DFT results

Formula  Case  Functional  Remark  ε(+1/0) − E<sub>VBM</sub>, In<sub>0.5</sub>Ga<sub>0.5</sub>As [eV]
As-vacancy–2H complex near the Al<sub>2</sub>O<sub>3</sub>/In<sub>0.5</sub>Ga<sub>0.5</sub>As(001) interface, In<sub>0.5</sub>Ga<sub>0.5</sub>As cation-terminated  2.0 Å below interface 1 on the In<sub>0.5</sub>Ga<sub>0.5</sub>As side, top Al<sub>2</sub>O<sub>3</sub>/cation-terminated In<sub>0.5</sub>Ga<sub>0.5</sub>As(001) interface  HISS  one site in one model; one charge is only metastable; includes a wider rearrangement of the stack; the same calculation in HSE06 missed its lab check  0.89